Compound	System	Method	Remark	Result
reconstructed hydroxylated tetragonal SrTiO₃(001), SrO-terminated, with OH bridging two Sr and lattice OH, after replacing 6.6 OH per nm² by F	1.21 nm² supercell	r2SCAN+rVV10	from a provisional projection	mean ICOHP of the intact back bonds to O before the modification (surface Ti bonded to 1 F of the added atoms) -4.83 eV; mean ICOHP of the intact back bonds to O after the modification (surface Ti bonded to 1 F of the added atoms) -4.90 eV
initially bare (1-102) surface of α-Al₂O₃ after O → 2 F exchange at 8.2 O sites per nm²	1.22 nm² supercell	r2SCAN+rVV10	a rebuilt layer, which a real surface needn't reach; from a provisional projection	mean ICOHP of the intact back bonds to O before the modification (surface Al bonded to 2 F of the added atoms) -4.79 eV; mean ICOHP of the intact back bonds to O after the modification (surface Al bonded to 2 F of the added atoms) -4.72 eV
(0001) surface of hexagonal La₂O₃, initially bare, after adsorbing 3.3 HCl per square nanometre	1.20 nm² supercell	r2SCAN+rVV10	a rebuilt layer, which a real surface needn't reach; from a provisional projection	mean ICOHP of the intact back bonds to O before the modification (surface La bonded to 1 Cl of the added atoms) -3.28 eV; mean ICOHP of the intact back bonds to O after the modification (surface La bonded to 1 Cl of the added atoms) -3.12 eV
a rearranged form of α-cristobalite SiO2(101) with NH2, after replacing 1.2 NH2 per nm² by F	1.63 nm² cell	r2SCAN+rVV10	from a provisional projection; the surface is metastable, as it has a lower form	mean ICOHP of the intact back bonds to O before the modification (surface Si bonded to 1 F of the added atoms) -8.89 eV; mean ICOHP of the intact back bonds to O after the modification (surface Si bonded to 1 F of the added atoms) -9.18 eV
HCl/m-WO₃(001) at a coverage of 2.8 HCl per nm², starting from the clean surface	1.08 nm² supercell	r2SCAN+rVV10	from a provisional projection	mean ICOHP of the intact back bonds to O before the modification (surface W bonded to 1 Cl of the added atoms) -7.01 eV; mean ICOHP of the intact back bonds to O after the modification (surface W bonded to 1 Cl of the added atoms) -7.02 eV